Within ωB97M-V//ωB97X-D3(BJ), gaseous BiF4 (name: bismuth tetrafluoride) is found to have a F 2p share of the extra electron's orbital in the relaxed anion of 68 %, a Bi 6s share of the extra electron's orbital in the relaxed anion of 21 %, a Bi 6p share of the extra electron's orbital in the relaxed anion of 8 % and a root-mean-square radius of the extra electron's orbital in the relaxed anion of 2.1 Å.
gaseous SO2F2 (name: sulfuryl fluoride) was studied in ωB97M-V//ωB97X-D3(BJ), where its F 2p share of the extra electron's orbital in the relaxed anion equals 31 %, its O 2p share of the extra electron's orbital in the relaxed anion equals 25 %, its S 3p share of the extra electron's orbital in the relaxed anion equals 19 %, its S 3s share of the extra electron's orbital in the relaxed anion equals 19 %, its share of the extra electron's orbital in the relaxed anion that lies outside the free atoms' occupied shells equals 6 % and its root-mean-square radius of the extra electron's orbital in the relaxed anion equals 1.6 Å.